Calculated properties

Task: estimate the GLLB-SC result for BeZnSeTe (P3m1, No. 156).
Answer: hole effective mass (harmonic mean over directions) 0.325 m_0

Q: What does LDA give for BiSbO4 (Cmmm)?
A: The hole effective mass (harmonic mean over directions) is 0.685 m_0.

Task: estimate the r2SCAN result for InAlP2 (R3m).
Answer: hole effective mass (harmonic mean over directions) 0.337 m_0

Q: What does mBJ give for SnSiO4 (P2_1, No. 4) (remark: doubtful)?
A: The hole effective mass (harmonic mean over directions) is 5.615 m_0.

Q: What does PBE+D3(BJ) give for MgZnO2 (P-4m2) (-0.8% biaxial strain in the (110) plane)?
A: The hole effective mass (harmonic mean over directions) is 0.804 m_0, the strain-induced change in total energy is 0.550 meV atom⁻¹ and the mean in-plane stress (negative in compression) is -0.835 GPa.

Task: estimate the PBEsol result for GeSi5 (Pmma, No. 51) (uniaxially strained by -2.4% along [010]) (remark: doubtful: the gap is so narrow that the bands may be inverted).
Answer: hole effective mass (harmonic mean over directions) 0.198 m_0

Task: estimate the PBEsol result for Ti2Sn3O10 (Cmmm, No. 65).
Answer: hole effective mass (harmonic mean over directions) 1.722 m_0

Q: What does PBE+D3(BJ) give for In4Se3S (Pm, No. 6)?
A: The hole effective mass (harmonic mean over directions) is 0.129 m_0, the Hill-averaged shear modulus GH is 15.05 GPa, the Young's modulus (Voigt–Reuss–Hill average) is 38.20 GPa and the Voigt-Reuss-Hill Poisson ratio ν_VRH is 0.269.

Task: estimate the rev-vdW-DF2 result for Sc2Ge2Te5 (P-3m1, No. 164).
Answer: hole effective mass (harmonic mean over directions) 0.641 m_0

Q: What does PBEsol give for AgGaSeS (I212121) (-3% biaxial strain in the (001) plane)?
A: The hole effective mass (harmonic mean over directions) is 0.198 m_0, the strain-induced change in total energy is 8.473 meV atom⁻¹ and the mean in-plane stress (negative in compression) is -1.980 GPa.

Q: What does LDA give for ScInO3 (Cc, No. 9) (fixed ScBiO3 cell) (remark: doubtful)?
A: The hole effective mass (harmonic mean over directions) is 1.683 m_0.

Task: estimate the r2SCAN+D3(BJ) result for demicheleite-(Cl) (bismuth sulfide chloride) (Pnma, No. 62) (under an applied pressure of 1.5 GPa).
Answer: hole effective mass (harmonic mean over directions) 0.666 m_0

Q: What does LDA give for Sc2InAlO6 (R3, No. 146) (remark: doubtful)?
A: The hole effective mass (harmonic mean over directions) is 1.837 m_0.

Task: estimate the PBEsol+D3 result for LiInSe2 (Pna21) (-3% biaxial strain in the (010) plane, other dimensions held).
Answer: hole effective mass (harmonic mean over directions) 0.457 m_0

Q: What does r2SCAN give for CdHg2Zn2S5 (Imm2) (+1.5% biaxial strain in the (010) plane)?
A: The hole effective mass (harmonic mean over directions) is 0.282 m_0, the strain-induced change in total energy is 2.985 meV atom⁻¹ and the mean in-plane stress (negative in compression) is 1.443 GPa.

Q: What does PBE give for LaScO3 (lanthanum scandium oxide) (R-3c, No. 167) (under an applied pressure of 6 GPa)?
A: The hole effective mass (harmonic mean over directions) is 0.832 m_0.

Task: estimate the PBEsol result for Ag2La2Si3O10 (I4/mmm, No. 139) (fixed Na2La2Si3O10 cell).
Answer: hole effective mass (harmonic mean over directions) 1.829 m_0

Task: estimate the MS2 result for SrSnF4 (R-3m, No. 166).
Answer: hole effective mass (harmonic mean over directions) 2.977 m_0

Q: What does PBEsol give for Li6CSe (R-3m)?
A: The hole effective mass (harmonic mean over directions) is 0.428 m_0.

Task: estimate the PBEsol result for Mg2SnSiN4 (I-4) (+1.5% biaxial strain in the (100) plane) (remark: doubtful).
Answer: hole effective mass (harmonic mean over directions) 1.078 m_0

Q: What does r2SCAN+rVV10 give for Sn2PtS4Se2 (P-3m1)?
A: The hole effective mass (harmonic mean over directions) is 1.115 m_0.

Q: What does LDA give for TiZr2SiO8 (I-4, No. 82)?
A: The hole effective mass (harmonic mean over directions) is 2.250 m_0.

Q: What does PBE give for w-boron nitride (uniaxially strained by +1.2% along [1-100])?
A: The hole effective mass (harmonic mean over directions) is 0.693 m_0, the strain-induced change in total energy is 2.273 meV atom⁻¹ and the uniaxial normal stress (compression negative) is 10.52 GPa.

Task: estimate the PBEsol result for Sr2HfPbO6 (Amm2).
Answer: hole effective mass (harmonic mean over directions) 0.965 m_0

Task: estimate the PBE result for Zn2STe (P3m1) (+3.38% shear strain between [1-100] and [11-20]) (remark: doubtful: the gap is so narrow that the bands may be inverted).
Answer: hole effective mass (harmonic mean over directions) 0.208 m_0

Task: estimate the PBE result for Pb2HfTiO6 (P4mm, No. 99).
Answer: hole effective mass (harmonic mean over directions) 0.522 m_0

Q: What does r2SCAN give for Al3GaO6 (Cm, No. 8) ((010) plane strained biaxially by -1.5%) (remark: doubtful)?
A: The hole effective mass (harmonic mean over directions) is 3.942 m_0.

Q: What does PBEsol give for MgGeNP (P3m1, No. 156) (uniaxially strained by +2% along [11-20])?
A: The hole effective mass (harmonic mean over directions) is 0.313 m_0, the strain-induced change in total energy is 3.065 meV atom⁻¹ and the uniaxial normal stress (compression negative) is 2.897 GPa.

Q: What does PBEsol give for BaCaZr2O6 (P4/mmm) (remark: doubtful)?
A: The hole effective mass (harmonic mean over directions) is 1.203 m_0.

Q: What does LDA give for 10H-ZnS (P63mc) (+0.8% biaxial strain in the (0001) plane)?
A: The hole effective mass (harmonic mean over directions) is 0.390 m_0.
In experiments on unstrained ZnS (wurtzite, P63mc), the hole mass is 0.6 m_e.

Q: What does PBEsol give for La2ScAlO6 (P4/mmm, No. 123) (remark: doubtful)?
A: The hole effective mass (harmonic mean over directions) is 0.752 m_0.

Q: What does PBE+D3(BJ) give for HfZrCl8 (P-1, No. 2) (remark: doubtful)?
A: The hole effective mass (harmonic mean over directions) is 1.947 m_0.